Computed values

At the r2SCAN with HSE06 band edges level, V(Ge) in kesterite-type Ag2GeS4Zn (remark: further charges may be stable) shows a double donor level (+/2+) above E_v of 0.71 eV, a double donor level (+/2+) below E_c of 1.44 eV, a donor level (0/+) above E_v of 0.83 eV, a donor level (0/+) below E_c of 1.33 eV, an acceptor level (−/0) above E_v of 1.45 eV and an acceptor level (−/0) below E_c of 0.70 eV.
At the r2SCAN+rVV10 with HSE06 band edges level, V(Se) in AsSbSe2Te (R3m, no. 160) (on the 3a site, fractional coordinates 0, 0, 0.39) (remark: further charges may be stable) shows a transition level (0/2+) above E_v of 0.39 eV and a transition level (0/2+) below E_c of 0.10 eV.
At the HSE level, the O(N)–Mg(B) complex in boron nitride (F-43m, no. 216) (remark: at or just beyond a band edge in HSE06) shows a transition level (2−/0) above E_v of 5.92 eV and a transition level (2−/0) below E_c of -0.13 eV.
At the r2SCAN with HSE06 band edges level, Al on N's site in 4H-AlN (P63mc) (site 2a at 0 0 0.31) (remark: further charges may be stable) shows a triple donor level (2+/3+) above E_v of 2.84 eV, a triple donor level (2+/3+) below E_c of 2.46 eV, a double donor level (+/2+) above E_v of 3.34 eV, a donor level (0/+) above E_v of 3.80 eV, a donor level (0/+) below E_c of 1.51 eV and an acceptor level (−/0) above E_v of 3.97 eV.